adsorbed MoO2Br2 on Mo(110) with preadsorbed NH at 10.7 per nm², 1.12 nm² cell | optB88-vdW//rev-vdW-DF2 (remark: the same calculation in rev-vdW-DF2 missed its lab check on clean surfaces; the layer rearranges into a higher form than its reference, and a lower one may exist; it may split as it lands) | adsorption energy difference from the bare surface (positive if weaker) 2.49 eV
H adatom on the Ru(0001) surface with an initial CO areal density of 3.8 nm⁻², 1.59 nm² cell | r2SCAN+rVV10//rev-vdW-DF2 (remark: the same calculation in rev-vdW-DF2 missed its lab check on clean surfaces; the clean surface's cell may differ in width) | adsorption energy difference from the bare surface (positive if weaker) 0.07 eV